DFT results

| formula | space group | theory | result |
|---|---|---|---|
| Ca6Sb2PS | P2_1/c | HSE06 hybrid DFT | calculated bandgap energy 0.00 eV |
| Mg13Ag2 | P-1 | r2SCAN meta-GGA | mean Bader charge on magnesium atoms 0.48 e; mean Bader charge on silver atoms -3.12 e |
| Zr2CuZn3 | Pmm2 | r2SCAN meta-GGA | Zr 4d PDOS at E_F (states/eV/Zr atom) 1.39; Cu 3d PDOS at E_F (states/eV/Cu atom) 0.16; Zn 3d PDOS at E_F (states/eV/Zn atom) 0.021 |
| K4Cu3(HAsO4)2(AsO4)2 | P21/c | r2SCAN meta-GGA | average volume per atom 13.9 Å³ per atom |
| C14H13NO7 | P2_1 | HSE06 hybrid DFT | calculated bandgap energy 3.38 eV |
| Cu3AsO4 | I-42m | r2SCAN meta-GGA | Re ε_r at 633 nm wavelength 3.4; imaginary dielectric function ε_2(633 nm) 3.4 |
| LiTaSiO5 | P2_1/c | r2SCAN meta-GGA | Ta 5d electron count per atom (filled states) 2.3; band center ε_5d − E_VBM of occupied Ta states -3.78 eV; Si 3p electron count per atom (filled states) 0.8; band center ε_3p − E_VBM of occupied Si states -4.12 eV; O 2p electron count per atom (filled states) 5.1; band center ε_2p − E_VBM of occupied O states -2.45 eV |
| Tl4BiSc3Te8 | R-3m | r2SCAN+rVV10 | EFG V_zz (Bi) -8.14 ×10²¹ V/m²; asymmetry parameter of the electric field gradient at Bi 0.00; magnitude of the Bi quadrupole coupling constant 83.0 MHz; highest NQR transition frequency for Bi 13.8 MHz; EFG V_zz (Sc) -0.35 ×10²¹ V/m²; asymmetry parameter of the electric field gradient at Sc 0.67 |